Simulation summary

When In2NaKTe4 [I422, #97] is calculated with mBJ, the CBM effective mass is 0.33 m₀.

When a 2D form of ordered Cd0.5Mg0.5Cl2 [C2/m, #12] (1 layer) is calculated with PBEsol+D3(BJ), the CBM effective mass is 0.48 m₀.

We ran DFT (PBE) on Na5Cl3I2 [C2/m] and found that its CBM effective mass is 0.35 m₀.

We ran r2SCAN+D3(BJ) on a 2D form of ordered SnS1.5Se0.5 [C2/m, #12] (2 layers) (remark: doubtful) and found that its CBM effective mass is 0.37 m₀.

We ran r2SCAN meta-GGA on a 2D form of LiNH2O3 [P2_1/c, #14] (2 layers) (remark: doubtful) and found that its CBM effective mass is 5.47 m₀.

When 1T-hafnium disulfide is calculated with rVV10, the CBM effective mass is 0.62 m₀.

We ran DFT (PBE) on InGaBAl3P6 [Cm, #8] and found that its CBM effective mass is 0.27 m₀.

We ran DFT (PBE) on AlGaCu2O4 [Pnnm, #58] and found that its CBM effective mass is 0.53 m₀.

When Ta2YLaO8 [C2, #5] is calculated with DFT (PBE), the CBM effective mass is 1.14 m₀.

We ran r2SCAN meta-GGA on Mo2S3Se [P2/m] (remark: doubtful) and found that its CBM effective mass is 0.70 m₀.

When GaAl2N2As [P21] is calculated with DFT (PBE), the CBM effective mass is 0.18 m₀.

When SnSi2GeO8 [P-1] is calculated with TASK, the CBM effective mass is 0.39 m₀.

We ran DFT (PBE) on Pb2SrF6 [P-3m1, #164] (remark: doubtful) and found that its CBM effective mass is 1.01 m₀.

When a sheet of PtS2 [P-3m1] (3 layers) is calculated with rev-vdW-DF2, the CBM effective mass is 0.36 m₀.

When Zn3Ba3AsPTeO14 [P3, #143] is calculated with PBE+D3, the CBM effective mass is 0.57 m₀.

When RbNaLi2O2 [Pmn21] is calculated with DFT (PBEsol), the CBM effective mass is 0.45 m₀.

When LiGeTaO5 [Pnma, #62] is calculated with mBJ (remark: doubtful), the CBM effective mass is 1.55 m₀.

When ZnGeSn2O6 [R3, #146] is calculated with DFT-LDA, the CBM effective mass is 1.46 m₀.

When InAlPAs [I2_12_12_1, #24] is calculated with DFT (PBEsol), the CBM effective mass is 0.10 m₀.

We ran DFT (PBE) on CdZnSnGeO6 [R3] and found that its CBM effective mass is 0.18 m₀.

We ran TPSS on ordered Ga0.375Al0.625As [Cm, #8] and found that its CBM effective mass is 0.10 m₀.

When HfSiO4 (hafnium silicate) [Pmmm, #47] is calculated with LAK, the CBM effective mass is 0.55 m₀.

We ran r2SCAN meta-GGA on In2Al3P3Sb2 [Cm, #8] and found that its CBM effective mass is 0.38 m₀.

We ran optB88-vdW on a sheet of Hf2ZrS2Se4 [Cm] (2 layers) (remark: doubtful) and found that its CBM effective mass is 0.41 m₀.